formula	symmetry	theory	bare Drude plasma energy [eV]	lowest unscreened intraband plasma energy over electric-field directions [eV]	energy of the lowest plasmon mode [eV]	percentage of solar radiation absorbed by an opaque slab [%]	VLT (10 nm film) [%]	bandwidth of hyperbolic dispersion [eV]
CoPaGeH	P-6m2, no. 187	r²SCAN	2.09	1.70	17.23	47	20	0.00